the BaSe(100)/WSe2(0001) interface was studied in r2SCAN+rVV10, where its work of separation equals 0.344 J/m², its shortest distance across equals 3.50 Å and its interface dipole equals -0.287 eV. Within r2SCAN+rVV10, the RuSi(100)/RuTe2(100) interface is found to have a work of separation of 2.02 J/m², a shortest distance across of 2.49 Å and an interface dipole of 0.0993 eV. Within r2SCAN+rVV10, Pm-3m TbHg(111) on P63mc AlN(0001)A, fit 3 is found to have a shortest distance across of 2.20 Å and an interface dipole of -0.251 eV. Within r2SCAN+rVV10 with HSE06 band edges, the La3TaO7(001)/SrTiO3(110) heterointerface is found to have a valence offset (film less substrate) of -0.287 eV and a conduction offset (film less substrate) of 1.31 eV.